First-principles data

We ran r2SCAN meta-GGA on HfZr₂N₂ (space group C2/m, no. 12) and found that its magnetization M is 0.00 Bohr magnetons per atom.
We ran r2SCAN meta-GGA on Hf₂₄Ge₇SiO₆₄ (space group P4̄2m, no. 111) and found that its magnetization M is 0.00 Bohr magnetons per atom.
We ran r2SCAN+rVV10 on CaSi₂B₂O₈ (space group P1̄, no. 2) and found that its magnetization M is 0.00 Bohr magnetons per atom.
We ran r2SCAN meta-GGA on NdPt₃Al₂ (space group P6/mmm, no. 191) (remark: 4f moments left out) and found that its magnetization M is 0.00 Bohr magnetons per atom.
We ran r2SCAN meta-GGA on Y₂₀InSi₁₁ (space group Amm2, no. 38) and found that its magnetization M is 0.00 Bohr magnetons per atom.
We ran r2SCAN meta-GGA on Ni₄Cu₃ (space group R3̄m, no. 166) (remark: the magnetic order is undecided) and found that its magnetization M is 0.00 Bohr magnetons per atom.
When BiAlO₃ (space group Pcca, no. 54) is calculated with r2SCAN meta-GGA, the magnetization M is 0.00 Bohr magnetons per atom.
We ran r2SCAN meta-GGA on YPtZn (space group Pnma, no. 62) and found that its magnetization M is 0.00 Bohr magnetons per atom.